DFT results

| formula | symmetry | method | result |
|---|---|---|---|
| Sc2Cu3Al5 | Cmc2_1 | r2SCAN meta-GGA | volume 16 Å³ per atom |
| YCrOSe2 | C2/m | r2SCAN meta-GGA | nearest neighbours (Cr–O) 2.01 Å; nearest neighbours (Y–O) 2.27 Å; nearest neighbours (Cr–Se) 2.51 Å |